Simulation summary

Sc8CuTe3 (space group Pm) by DFT-r2SCAN => DOS at the Fermi level 0.84 per eV per atom
orthorhombic Zn3Nd2Ge6 (space group Cmcm) by DFT-r2SCAN => DOS at the Fermi level 0.19 per eV per atom
orthorhombic Al5CuIrBa (space group Imm2) by DFT-r2SCAN => DOS at the Fermi level 0.28 per eV per atom
Y2Zn2In (space group Cmmm) by DFT-r2SCAN => DOS at the Fermi level 0.71 per eV per atom
TiTaW6 (space group P4/mmm) by DFT-r2SCAN => DOS at the Fermi level 0.53 per eV per atom
tetragonal RuTiY2Si2 (space group P-4m2) by DFT-r2SCAN => DOS at the Fermi level 0.51 per eV per atom
MoRh5Pt6 (space group Immm) by DFT-r2SCAN => DOS at the Fermi level 1.18 per eV per atom
tetragonal Al12Zn3Pd (space group P4/mmm) by DFT-r2SCAN => DOS at the Fermi level 0.34 per eV per atom
Zr3BBi (space group Cmcm) by DFT-r2SCAN => DOS at the Fermi level 0.49 per eV per atom
rhombohedral Sn2AuNi2Sb2 (space group R-3m) by DFT-r2SCAN => DOS at the Fermi level 0.44 per eV per atom
tetragonal Ir4TaLa2Ge3 (space group P-4m2) by DFT-r2SCAN => DOS at the Fermi level 0.64 per eV per atom
tetragonal Zn2Pd5Ca2Sb (space group P4/mbm) by DFT-r2SCAN => DOS at the Fermi level 0.23 per eV per atom
ZrPt4Zn3 (space group Pmma) by DFT-r2SCAN => DOS at the Fermi level 0.22 per eV per atom
hexagonal GaSc2C (space group P6_3/mmc) by DFT-r2SCAN => DOS at the Fermi level 0.56 per eV per atom
Ta3Mo13 (space group Amm2) by DFT-r2SCAN => DOS at the Fermi level 0.51 per eV per atom
tetragonal SnTi2 (space group I4/mmm) by DFT-r2SCAN => DOS at the Fermi level 0.73 per eV per atom
orthorhombic YCa2 (space group Cmcm) by DFT-r2SCAN => DOS at the Fermi level 0.99 per eV per atom
monoclinic NiMnZr4P2 (space group Pm) by DFT-r2SCAN => DOS at the Fermi level 0.48 per eV per atom
SrCa5Ga6 (space group Cmmm) by DFT-r2SCAN => DOS at the Fermi level 0.42 per eV per atom
cubic In2Pd (space group Fm-3m) by DFT-r2SCAN => DOS at the Fermi level 0.37 per eV per atom
rhombohedral Pd3Co2 (space group R-3m) by DFT-r2SCAN => DOS at the Fermi level 0.97 per eV per atom
monoclinic AlGa2Ir2FeZr3 (space group Cm) by DFT-r2SCAN => DOS at the Fermi level 0.26 per eV per atom
orthorhombic Pt2Mg3Ge3 (space group Cmcm) by DFT-r2SCAN => DOS at the Fermi level 0.29 per eV per atom
orthorhombic Pt3Ni2Mn3 (space group Immm) by DFT-r2SCAN => DOS at the Fermi level 0.35 per eV per atom
monoclinic W2O5 (space group P2/m) by r2SCAN+U => DOS at the Fermi level 0.13 per eV per atom
Th5Sb4As (space group R-3m) by r2SCAN+rVV10 => DOS at the Fermi level 0.71 per eV per atom
tetragonal TaBa4P4 (space group P4_2/nmc) by r2SCAN+rVV10 => DOS at the Fermi level 0.26 per eV per atom
tetragonal Sn3Ir4NiLa2 (space group P-4m2) by DFT-r2SCAN => DOS at the Fermi level 0.52 per eV per atom
orthorhombic ZnAu2La (space group Cmcm) by DFT-r2SCAN => DOS at the Fermi level 0.67 per eV per atom
tetragonal Rh2CaAs2 (space group P4/nmm) by DFT-r2SCAN => DOS at the Fermi level 0.52 per eV per atom
tetragonal Zn3AgZr12 (space group P4/mmm) by DFT-r2SCAN => DOS at the Fermi level 0.83 per eV per atom
monoclinic HfRhCa2O6 (space group P2_1/c) by DFT-r2SCAN => DOS at the Fermi level 0.17 per eV per atom